First-principles data

Crystal & System & Functional & Remark & Zn 2p core-level shift (CLS) referenced to the same atom in the defect-free cell [eV] \\
\hline
amorphous Al2O3 on amorphous InGaZn4O7 & Zn atom (bonded to 3 O at 1.88 Å; 2.6 Å from the defect's centre; 2.7 Å into the amorphous InGaZn4O7 from the interface) at an O vacancy (charge +2; 1.4 Å into the amorphous InGaZn4O7 from the interface) in a stack & r2SCAN ΔSCF on HSE06 geometries & atoms' shifts narrowly missed their lab check; one small model of the interface & 1.06 \\